DFT results

According to hybrid DFT (HSE06), ordered MoTe₀.₅S₁.₅ (#156) has a calculated E_g^dir of 1.14 eV, a calculated electronic band gap E_g with SOC included of 0.56 eV and a calculated direct band gap with SOC of 1.00 eV.
At the DFT (r2SCAN) level, DyLuCu₂O₂Se₂ (#99) (remark: 4f levels left out) shows a calculated E_g^dir of 1.62 eV.
At the r2SCAN+rVV10 level, CsK2TlBr4 (P2/m) shows a calculated E_g^dir of 4.16 eV and a calculated electronic band gap E_g with SOC included of 3.78 eV.
According to hybrid DFT (HSE06), Ra₂US₆ (#137) has a calculated E_g^dir of 2.22 eV.
At the hybrid DFT (HSE06) level, LaVN3 (P1) shows a calculated E_g^dir of 2.01 eV and a calculated electronic band gap E_g with SOC included of 1.61 eV.
According to GW (G0W0 from r2SCAN), AuAsS (Pca21) has a calculated E_g^dir of 1.22 eV, a quasiparticle residue at the top of the valence band of 0.75, a quasi-particle pole strength at the conduction band bottom of 0.77, a calculated electronic band gap E_g with SOC included of 0.88 eV and a calculated direct band gap with SOC of 1.12 eV.
According to hybrid DFT (HSE06), C₃₂H₃₀Mn₂N₂O₁₀ (#2) has a calculated E_g^dir of 2.62 eV.
At the hybrid DFT (HSE06) level, C₇H₁₀ClN (#29) shows a calculated E_g^dir of 5.28 eV and a calculated electronic band gap E_g with SOC included of 5.16 eV.